Simulation summary

crystal & symmetry & theory & remark & energy difference ΔE with respect to the P4/nmm phase [meV per atom] \\
\hline
cubic CoNi & No. 221 & RPA@PBEsol & doubtful: it includes the strain energy of another functional's geometry & 141.8 \\
hexagonal zirconium monosulfide (ZrS) & No. 186 & DFT-LDA & - & 451.7 \\
tetragonal HfMoNb & No. 107 & HSE06 hybrid DFT & doubtful: it includes the strain energy of another functional's geometry & -1.53 \\
CsCl-type RuSi & Pm-3m & rSCAN & doubtful: it includes the strain energy of another functional's geometry & -153.9 \\